Within r²SCAN+rVV10, Ba2YTe3 [C2/m] is found to have a DOS(EF) of 0.36 per eV per atom.
intermetallic LaSc2Al3 [#123] was studied in r²SCAN, where its formation energy from the elements equals -0.43 eV atom⁻¹.
Within r²SCAN, intermetallic HfV4W [#216] is found to have a closest V–V contact distance of 2.51 Å, a closest Hf–V contact distance of 2.95 Å and a closest V–W contact distance of 2.95 Å.
the potassium palladium platinum oxide K2PdPtO4 [#38] was studied in r²SCAN, where its density of states effective mass for electrons equals 25 m_0, its electron effective density of states (Nc) at 300 K equals 3.1e+21 per cm³, its energy offset of the next same-spin conduction band equals 0.00 eV, its hole effective mass mh* equals 12 m_0, its mdh* equals 8.7 m_0 and its valence band effective density of states Nv at 300 K equals 6.4e+20 per cm³.
intermetallic MnPt5 [#189] was studied in r²SCAN, where its mean atomic volume equals 15.2 A^3/atom.
Within r²SCAN, intermetallic Ti12AuIn3 [#123] is found to have a closest Ti–Au contact distance of 2.87 Å, a closest Ti–Ti contact distance of 2.87 Å and a closest Ti–In contact distance of 2.97 Å.
the strontium calcium titanium oxide SrCaTi2O6 [#26] was studied in r²SCAN, where its number of electrons in occupied 3d states per Ti atom equals 2.0, its centre of gravity of the occupied Ti 3d states with respect to the top of the valence band equals -3.11 eV, its number of electrons in occupied 2p states per O atom equals 5.1 and its centre of gravity of the occupied O 2p states with respect to the top of the valence band equals -2.07 eV.
Within r²SCAN, intermetallic VCo3Zn2 [#65] is found to have a volume dependence of the magnetic moment, ∂ln m/∂ln V of 2.18 and a modulus of hydrostatic compression of 164 GPa.
intermetallic Ta4W3Pd [#47] was studied in r²SCAN, where its bulk resistivity times mean free path along the axis where the product is largest equals 13.7 ×10⁻¹⁶ Ω m².
C14H18Br2I2N2 [#2] was studied in r²SCAN+rVV10, where its B0 equals 10 GPa.
C6H13ClN2 [#36] was studied in r²SCAN+rVV10 shifted to the HSE06 gap, where its refractive index n (λ → ∞) equals 1.64, its optical dielectric constant equals 2.70, its n(589 nm) equals 1.66, its birefringence Δn at long wavelengths equals 0.019, its Δn at 589 nm equals 0.021 and its Abbe number equals 61.
Within r²SCAN, the lithium technetium nitride Li14Tc2N9 [#147] is found to have a closest Tc–N contact distance of 1.81 Å and a closest Li–N contact distance of 1.98 Å.
the cesium lithium calcium bromide Cs2LiCaBr5 [#36] was studied in r²SCAN+rVV10, where its E above hull equals 24 meV/atom, its cohesive energy equals 3.50 eV atom⁻¹ and its calculated density equals 3.69 g/cm^3.
SrPbBi2TiNb2O12 [I4mm] was studied in r²SCAN, where its electron band mass equals 0.48 m_0.
the calcium tin oxide CaSnO3 [#140] was studied in r²SCAN, where its average Bader volume per Ca atom equals 12.4 Å3, its average Bader volume per Sn atom equals 9.3 Å3 and its average Bader volume per O atom equals 13.7 Å3.
LaMn2GeC [Cmcm] was studied in r²SCAN, where its DOS(EF) equals 0.47 per eV per atom.